DFT results

At the r2SCAN with semicore states level, a Zn atom (bonded to 4 O at 1.88 to 2.03 Å) in amorphous In-Ga-Zn oxide (In:Ga:Zn = 4:2:3) (defect-free, quenched sample 2) (remark: such values missed their lab check; a learned potential made the glass) shows a quadrupole coupling C_Q of ⁶⁷Zn of 21.5 MHz.
According to LC-ωPBE-D3(BJ)/SMD//B3LYP-D4, H2O + Ge(OH)(GeH3)2(SiH3) → Ge(OH)2(GeH3)2 + SiH4 (in water) (in pure water, 1 M undissociated molecules, continuum solvation only) (remark: checked against only a few measurements) has a Gibbs energy of reaction at 25 °C of -19.5 kJ/mol.
According to DFT (r2SCAN), the CsCl-type NiAl(110) / about 10 Å of melt-quenched Ti2ON / CsCl-type NiAl(110) junction (minimum-energy sample out of 3 small ones, bottom layer first, close-packed directions ∥) (remark: a learned potential made the glass) has a mean Bader charge of the interlayer's O atoms of -1.35 e, a mean Bader charge of the interlayer's Ti atoms of 1.64 e and a mean Bader charge of the interlayer's N atoms of -1.78 e.
According to ωB97M-V//ωB97X-D3(BJ), the reaction SbOCl3(g) → SbCl3(g) + O(g) (remark: not checked against measurements) has a bond dissociation energy at 0 K of 2.18 eV.
At the r2SCAN+rVV10//rev-vdW-DF2 level, the reaction SiHCl* → SiCl* + H* on Ru(0001) (remark: the same calculation in rev-vdW-DF2 missed its lab check) shows an activation barrier from the adsorbed reactant of 0.01 eV.
According to B3LYP-D4/C-PCM, Al-N cleavage by HCl(aq) in a model of AlN in alkali (cluster: [Al(OH)3-NH2]⁻) (explicit solvation by 3 extra waters, 1 molar etchant in preassociated form, bond from metal to entering group formed first) (remark: this method missed its lab check; the metal has fewer neighbors than in many solids, so may react far more easily than its film; the metal may hold too few waters; ωB97M-V's barriers on metals are below measured ones) has a Gibbs energy rise at 25 °C (between the two points that set ωB97M-V's barrier) of 48.4 kJ/mol.
At the DFT (r2SCAN) level, an additional N atom in a-Ta36Si14N50 (in one cell, at the highest saddle of the easiest endless path, with nearby atoms Si 2.03, Ta 2.09, Ta 2.09, Si 2.19, Si 2.20, Ta 2.51 Å away, without zero-point energy) (remark: not checked against measurements; exchange with the host's own atoms wasn't searched, and may be easier; for H in metallic glasses such barriers are mostly above the measured ones; a learned potential made the glass) shows an activation energy of permeation (per atom, from N2 gas) of 1.12 eV and an activation energy of diffusion of 2.87 eV.
According to DFT (r2SCAN), C interstitial at the asymmetric Σ27 (1 -4 1)/(-11 -4 5) grain boundary in fcc Rh (35.4° misorientation) (number 1 of 129 candidate sites, most stable first, ranked by a machine-learned force field, solute areal density 1.09 nm⁻²) has a shortest C-Rh distance of 1.96 Å, a Bader charge of the C solute of -0.53 e and a Voronoi volume of the C solute of 9.8 Å³.
At the r2SCAN+rVV10 level, an O atom (in CHO2; bonded to C, and to Al of the surface) of reacted HCOOH (split into CHO2 (on Al) and H (on O)) on amorphous Al2O3 bearing 7.2 OH groups per square nanometer (surface concentration Γ = 0.90 nm⁻²) (remark: one small patch, and a learned potential made the glass; the surface is metastable, as it has a lower form; other products may be lower) shows a bond length O-C of 1.27 Å, a bond length O-Al (to the surface) of 1.84 Å and a height above the adsorbate-free surface's top heavy atom of 0.0 Å.
At the PBE0-D3(BJ)//ωB97X-D3(BJ) level, the gas-phase dissociative ionization e⁻ + guan → (CH3)2CHNCNCH(CH3)2 + NMe2⁺ + 2 e⁻ (parent molecule: the neutral radical of the N,N'-diisopropyl-2-dimethylamidoguanidinato ligand) (remark: not checked against measurements; a ground state's spin is unsure; the ion is taken intact, though it has a lower isomer) shows a thermochemical threshold energy at 0 K of 9.47 eV.
According to HSE06 (partly with r2SCAN force constants) + T-matrix, an Au_Zn center in ZnInGaO4 [R3m, No. 160] (ordered model, q = +1) (remark: not checked against measurements; the defect's scattering is probably a little low; a weak resonance can come from the cell's size; the real, disordered material conducts heat much less well) has a resonant phonon-scattering frequency of 2.1 THz.
At the transition-state theory on r2SCAN+rVV10 level, MoCl5 adsorbed on a full inhibitor layer of (dimethylamino)trimethylsilane (bound by SiMe3(NMe2) + H* → SiC3H9* + C2H7N; 2.5 per nm²) on amorphous RuO2 film on Ru(0001) bearing 3.8 OH/nm² (model of the native oxide on Ru) (surface cell area 1.57 nm², p = 10 Pa) (remark: not checked against measurements; one patch of a glass that a learned potential made; with estimated vibrations) shows a log10 of the equilibrium fractional coverage by the intact molecule, ignoring reactions (400 °C) of -8.5.